First-principles data

Compound & Case & Functional & Remark & Shortest N–Mo bond length between adsorbate and surface [Å] & r$_{max}$(N–H), adsorbate-internal bonds [Å] & d(N–N) in the adsorbate [Å] \\
\hline
NH$_2$NH on Cp-precovered Mo(321) (2.4 Cp/nm²) & supercell area of 1.67 nm² & rev-vdW-DF2 & the layer has a lower arrangement that the search missed & 2.14 & 1.03 & 1.45 \\